DFT results

According to SG4, Sr₄Po₃S (space group Pm3̄m, no. 221) (remark: doubtful: it includes the strain energy of another functional's geometry) has a mixing enthalpy with respect to Fm3̄m SrPo and Fm3̄m SrS of 99.18 meV atom⁻¹. At the SG4 level, Sr₄PoS₃ (space group Pm3̄m, no. 221) (remark: doubtful: it includes the strain energy of another functional's geometry) shows a mixing enthalpy with respect to Fm3̄m SrPo and Fm3̄m SrS of 124.2 meV atom⁻¹.